an O vacancy holding one H in amorphous Sn-Zn oxide (Sn:Zn = 2:1), mean over sites by HSE06 (remark: a learned potential made the glass; not checked against measurements) → lowest barrier for a single H hop between metal atoms, charge state +1 1.92 eV
a-In-Ga-O (In:Ga = 1:1) containing an Cl_i defect, avg. over sites by HISS (remark: a learned potential made the glass; not checked against measurements; a lower hop is often missed; one hop doesn't show how mobile it is) → lowest single-hop migration barrier of Cl, charge -1 1.55 eV
V_O defect in amorphous In-Mg oxide, In/Mg = 5/1, avg. over sites by HSE06 (remark: a learned potential made the glass; not checked against measurements) → lowest single-hop vacancy migration barrier, charge +2 0.61 eV